Calculations on the (001) surface of Hf2Cd in I4/mmm (6.9 Å film) with r2SCAN+rVV10 yield a surface energy of 3.01 J/m2.
With DFT (r2SCAN), we obtain for Ag6 Au2 Bi1 Pb6 Sb1 in Amm2, orthorhombic a volume of 25.4 Å³/atom.